Calculated properties

With DFT (r2SCAN), we obtain for the recoil ejection of HfF from the surface of amorphous HfO2 with 6.7 OH per nm², then modified (OH replaced by F: 6.7 per nm²) (kick along the outward normal to the group HfF as a whole with ligands that it shared with its neighbours, which has 4 Hf-O, 2 Hf-F and 1 F-Hf bonds to the surface and whose Hf lies 3.49 Å below the highest atom, 1.19 nm² cell at 0 K) (remark: a learned potential made the glass) a ⟨d(Hf-O)⟩ to the surface before the kick of 2.10 Å, a ⟨d(Hf-F)⟩ to the surface before the kick of 2.25 Å, a r(F–Hf) of the bond to the substrate prior to the kick of 2.11 Å, an initial Hf-F bond length within the group of 2.08 Å, a sum of Bader charges over the group's atoms prior to recoil of 1.96 e and a pre-recoil Bader charge QB of the Hf that receives the kick of 2.69 e.